At the r2SCAN+rVV10 level, AgAlP2S6 (C2) shows a ΔHf of -0.5 eV per atom.

At the r2SCAN meta-GGA level, rock-salt VC (treated as non-magnetic) shows a ΔHf of -0.5 eV per atom. Experimentally, VC (NaCl-type, Fm-3m) has a formation enthalpy of -100 kJ/mol.

According to rev-vdW-DF2, Sn2O3 (R-3) has a ΔHf of -1.6 eV per atom.

At the r2SCAN meta-GGA level, Mg2GeSe4 (Pnma) shows a ΔHf of -1.0 eV per atom.

According to r2SCAN meta-GGA, SrMg2F6 (P-31m) has a ΔHf of -3.9 eV per atom.

At the r2SCAN meta-GGA level, Ag8Cu8Hg7MnGe8S32 (I-4) shows a ΔHf of -0.4 eV per atom.

According to r2SCAN meta-GGA, SrGa2Br6 (R3) has a ΔHf of -1.4 eV per atom.

At the r2SCANh level, Ag7CuZn16Ga8S32 (I-42m) shows a ΔHf of -0.8 eV per atom.

At the HSE06 hybrid DFT level, perovskite KZnF3 shows a ΔHf of -2.7 eV per atom.

At the PBE0 level, ordered Mg0.75Hg0.25S (P-43m) shows a ΔHf of -1.2 eV per atom.

At the r2SCAN+rVV10 level, Cs2GeO2Se (P2_1/c) shows a ΔHf of -1.7 eV per atom.

According to r2SCAN+rVV10, MgAl2GeN4 (I-42m) has a ΔHf of -1.2 eV per atom.

According to r2SCAN meta-GGA, Ga3BN4 (Cm) has a ΔHf of -0.6 eV per atom.

At the r2SCAN+U level, Co2As2O5 (P-1) shows a ΔHf of -1.3 eV per atom.

According to r2SCAN meta-GGA, MnRhGe (Ima2) has a ΔHf of -0.5 eV per atom.

At the r2SCAN meta-GGA level, CaRh3Si2 (P6/mmm) shows a ΔHf of -1.0 eV per atom.

According to r2SCAN+rVV10, CaZrTeO6 (P312) has a ΔHf of -2.6 eV per atom.

At the optB86b-vdW level, Ag2HgI2 (C2/m) shows a ΔHf of -0.1 eV per atom.

According to r2SCAN+D4, NbSeS (P-3m1) has a ΔHf of -1.1 eV per atom.

According to r2SCAN meta-GGA, Zr5N6 (C2/m) has a ΔHf of -1.8 eV per atom.

According to r2SCAN+rVV10, TbB (Cmcm) has a ΔHf of -0.5 eV per atom.

At the r2SCAN meta-GGA level, Sc15ZrMo8O48 (P1) shows a ΔHf of -3.1 eV per atom.

At the r2SCAN meta-GGA level, YCoO3 (Pnma) shows a ΔHf of -2.6 eV per atom.

According to r2SCANh, Zn16PSe15 (Cm) has a ΔHf of -0.8 eV per atom.